cubic radium calcium tungsten oxide (Ra2CaWO6) (space group Fm-3m, #225) by MS0 (remark: doubtful) -> hole effective mass (harmonic mean over directions) 2.366 m_0
rhombohedral Ca-La compound Ca3La2 (space group R-3m, #166), (11-20)-oriented surface, 5.6 Å film by hybrid DFT (HSE06) -> DOS near E_F (about ±0.2 eV) 1.092 states/eV per atom
FeCoGe4 (space group Cmmm) by DFT-PBEsol -> V/N 16.3 Å^3/atom
double perovskite NbAlSr2O6, Mo incorporated on the Al sublattice (MoAl), 1 in 4 by PBEsol+SOC -> calculated widest gap in the density of states around E_F 1.645 eV, calculated HOMO-LUMO energy gap ΔE_HL 0.000 eV
rhombohedral lithium aluminum sulfide (LiAlS2) (space group R3m, #160) by DFT-PBEsol -> unit cell dimension a 3.503 Å, c 19.40 Å, density 2.369 g cm⁻³, mean nearest-neighbor separation 2.395 Å, mean nearest-neighbour (NN) distance of aluminum for a coordination number of 6 2.427 Å
trigonal cesium potassium zinc arsenide (CsKZn2As2) (space group P-3m1, #164) by PET-MAD-S 1.6 (machine-learned potential) -> min. optical phonon freq. at Γ (imag. as negative) 47.28 cm-1
monoclinic Sn4HgCdPb2Se8 (space group P2/m, #10) by PET-OMAD-S (machine-learned potential) -> V/N 25.9 Å^3/atom
orthorhombic calcium iridium boride (CaIr2B2) (space group Fddd, #70), (010)-oriented surface, 4.6 Å film by r2SCAN+SOC (remark: doubtful) -> DOS near E_F (about ±0.2 eV) 0.372 states/eV per atom